Simulation summary

Within DD-PBE0 on HSE06 geometries, Cl on O's site next to La on Zr's site in monoclinic ZrO2 (P21/c) (charge +1, spin 1/2, on the O site with 3 Zr at a mean 2.09 Å, about C1 symmetry, nucleus: Zr with 6 O at 2.03 to 2.32 Å and 1 Cl at 2.49 Å, 2.32 Å from the atom with the most spin) (remark: this charge is never the stable one) is found to have a quadrupolar coupling constant of ⁹¹Zr of 62.9 MHz and a Voronoi spin population of the atom of -0.008 electrons.